We ran r²SCAN+rVV10 on C34H30N4O12 (P-1) and found that its electrons per atom (filled shells, C 2p) is 2.6, its band centre from the valence band top (filled shells, C 2p) is -4.93 eV, its electrons per atom (filled shells, H 1s) is 0.6, its band centre from the valence band top (filled shells, H 1s) is -6.11 eV, its electrons per atom (filled shells, O 2p) is 4.8 and its band centre from the valence band top (filled shells, O 2p) is -4.01 eV.
When Mg6Zn5Al (Cmmm) is calculated with r2SCAN, the mean Bader basin volume (Mg) is 6.4 Å³, the mean Bader basin volume (Zn) is 28.6 Å³ and the mean Bader basin volume (Al) is 30.7 Å³.
When Sc2RuZn2 (I4/mmm) is calculated with r2SCAN, the states at the Fermi level is 0.28 per eV per atom.
When In5SnBi (P4/mmm) is calculated with r2SCAN, the permittivity at 633 nm (ε1) is -32 and the permittivity at 633 nm (ε2) is 20.
We ran r²SCAN+rVV10 on the 119Sn Mössbauer spectrum of Sn4GeSe6 (Cc) and found that its mean isomer shift against CaSnO3 or SnO2 is 3.50 mm/s.
We ran r²SCAN+rVV10 on Zr4GaS8 (R-3m, #166) and found that its resistivity times mean free path along worst axis is 159 ×10⁻¹⁶ Ω m².
We ran r2SCAN on the 193Ir Mössbauer spectrum of IrAuZn2 (P4/mmm) and found that its isomer shift against Ir metal (Ir) is -1.38 mm/s.
When BiSrBaSbO6 (F-43m, #216) is calculated with r²SCAN shifted to the HSE06 gap, the onset of direct absorption at 10 per μm is 4.07 eV, the direct absorption at 589 nm is 0.00 per μm and the efficiency of an ideal solar cell 0.5 μm thick by direct absorption is 0.0 %.
We ran r2SCAN on Ga3Ca (P63/mmc, #194) and found that its quadrupole coupling size (Ga) is 4.43 MHz and its highest NQR line (Ga) is 2.25 MHz.
We ran r²SCAN+U on Mn3OF5 (P-1, #2) and found that its energy of formation is -2.73 eV per atom.
We ran r²SCAN+rVV10 on MgGdCsSe3 (Cmcm, #63) and found that its mean Bader charge (Cs) is 0.81 e, its mean Bader charge (Gd) is 1.86 e, its mean Bader charge (Mg) is 1.63 e and its mean Bader charge (Se) is -1.44 e.
When Ga5Pd2Ca (Immm, #71) is calculated with r2SCAN, the resistivity times mean free path along worst axis is 19.8 ×10⁻¹⁶ Ω m².